Compound; Symmetry; Case; Functional; Atomic volume [Å³/atom]
Ba2Mg2As2O; No. 139; -; r²SCAN; 23.6
MnCoP2; No. 123; at 6 GPa; HSE; 10.1
TiWMn; No. 107; -1% biaxial strain in the (110) plane; mBEEF; 13.6
bismuth iridate; No. 227; -0.75% biaxial strain in the (111) plane; r²SCAN; 12.5